Simulation summary

- zinc-blende SiC, point defect Cu_Si, defect charge -1, spin moment 2 μB, concentration 1·10²⁰ cm⁻³, neglecting scattering by free electrons and holes: r2SCAN + T-matrix and Boltzmann transport (remark: this method missed its lab check on dopants that give free carriers; the defect's scattering is probably a little low; leaves out scattering by the defect's spin or reorientation; may not be converged in the phonon mesh; rough, as its electronic state depends on the k-points; sensitive to a small gap between the defect's levels) lattice thermal conductivity at 300 K (with only the defect's force-constant change) 145 W/(m K)
- bixbyite In2O3 (Ia-3), Y on In's site, C2-symmetric In site, charge +2, no free-carrier scattering: HSE06 (partly with r2SCAN force constants) + T-matrix and Boltzmann transport (remark: the same calculation in r2SCAN missed its lab check on dopants that give free carriers; the defect's scattering is probably a little low) lattice thermal conductivity at 300 K (1e17 defects/cm³) 12.8 W/(m K), lattice thermal conductivity at 300 K (1e18 defects/cm³) 12.7 W/(m K), lattice thermal conductivity at 300 K (1e19 defects/cm³) 12.5 W/(m K), lattice thermal conductivity at 300 K (1e20 defects/cm³) 11.1 W/(m K), lattice thermal conductivity at 300 K (1e21 defects/cm³) 6.88 W/(m K)